{"formula": "originally adsorbate-free Ge(100) with buckled dimer rows in p(2×2) order, with 12.5 Cl nm⁻² added by adsorption", "case": "in-plane supercell area: 1.28 nm2", "xc": "r2SCAN+rVV10", "remark": "a rebuilt layer, which a real surface needn't reach; from a provisional projection", "ICOHP(Cl-Ge), mean for added Cl bonded to 1 Ge [eV]": -6.25, "mean ICOBI per Cl–Ge bond, added Cl with 1 Ge neighbors": 0.87}